{"compound": "Zr₂CuAsP", "space_group": "#156", "system": "10 GPa", "method": "r2SCAN+SOC", "volume [Å³/atom]": 16.2}
{"compound": "Mn3Rh", "space_group": "P-4m2", "method": "LDA", "calculated band gap [eV]": 0.00}
{"compound": "Pb3ZrTiSnO9", "space_group": "Cm", "system": "-1.5% biaxial strain in the (010) plane, other dimensions held", "method": "GGA-PBEsol", "electron effective mass m* [m_e]": 0.34}
{"compound": "KAu₂P", "space_group": "#122", "system": "biaxial ε_∥ = +0.75%, (001) plane", "method": "HSE", "remark": "doubtful", "electron effective mass m* [m_e]": 0.20}